At the DFT-r2SCAN level, In4Al2PSb5 (space group P3m1) shows a frequency of the lowest Γ-point optical mode (negative values denote imaginary frequencies) of 25.41 1/cm. At the DFT-r2SCAN level, Nb5Pt (space group Cmmm) shows a formation energy of -0.27 eV/atom.